NbTa$_3$ in #65 | SevenNet-l3i5 (machine-learned potential) | bulk modulus 190 GPa
Co$_3$NiSi$_8$ in #166, -1% uniaxial strain along [1-100] | PET-OMAD-S (machine-learned potential) | elastic strain energy 0.899 meV per atom | uniaxial tensile stress (negative in compression) -2.255 GPa
4H-ZnS in P63mc | PBE | formation enthalpy -0.8 eV per atom; vs observed: ZnS (phase not stated): formation enthalpy -48.5 kcal/mol, or -1.05 eV/atom (298 K)
AgCuAl$_2$ in #187, +3% biaxial strain in the (10-10) plane | r²SCAN+rVV10 | density of states within about 0.2 eV of the Fermi energy 0.241 states/eV per atom | ⟨v$_F$⟩ 8.858 10⁵ m/s | elastic strain energy 17.55 meV per atom | mean in-plane normal stress in the tension-positive convention 6.131 GPa
NaLiS$_2$ in #156 | PBEsol | lattice constant a 4.220 Å | lattice parameter c 9.838 Å | calculated density 2.058 g/cm³ | mean nearest-neighbour distance 2.443 Å
InAlO$_3$ in #74, +2% biaxial strain in the (010) plane, other dimensions held | PBE+D3(BJ) | calculated band-gap energy 1.4 eV
tetragonal PbTiO$_3$, +2% biaxial strain in the (001) plane, other dimensions held | SCAN | calculated band-gap energy 2.2 eV
Re$_2$S$_3$Se in #156, at 1.5 GPa | PBE+D3(BJ) | atomic volume 17 A^3/atom
AuCuI$_2$ in #160 | PBEsol (remark: doubtful) | lattice parameter c 21.75 Å
Hg$_2$SeTe in #156, on the lattice of Cd2SeTe | Stillinger-Weber (force field) | VRH shear modulus G 16.02 GPa | isotropic Young's modulus in the Voigt–Reuss–Hill (VRH) scheme 43.13 GPa | C11 68.97 GPa | C12 37.24 GPa | C13 33.80 GPa | C33 73.36 GPa
YSc in #187 | PBEsol (remark: without LO-TO splitting) | maximum zone-center phonon frequency (no LO-TO splitting) 193 cm⁻¹
NiRh$_4$Al$_5$ in #83 | PBE | calculated band-gap energy 0.0 eV
Mn$_2$FePd$_3$ in #65, +5.4% shear strain between [100] and [001] | LDA | density of states within about 0.2 eV of the Fermi energy 1.085 states/eV per atom | spin polarisation near the Fermi level -21.05 % | largest single-site spin moment (m$_{max}$) 3.254 μB | elastic strain energy 13.21 meV per atom | shear stress σ$_s$ 5.908 GPa
GaS, two-dimensional structure, +2.4% biaxial strain in its plane | WC | elastic strain energy 9.950 meV per atom | average in-plane stress (tensile positive) 2.218 N/m
Pb$_2$STe in #166, -0.5% biaxial strain in the (11-20) plane | PBEsol | lattice constant a 4.347 Å | lattice parameter c 21.21 Å | calculated density 8.202 g/cm³ | mean nearest-neighbour distance 3.014 Å | minimum first-shell distance around Te 3.179 Å | maximum distance from Te to its first-shell neighbors 3.188 Å
RuRh in #166 | PBE | density of states within about 0.2 eV of the Fermi energy 0.995 states/eV per atom | ⟨v$_F$⟩ 6.334 10⁵ m/s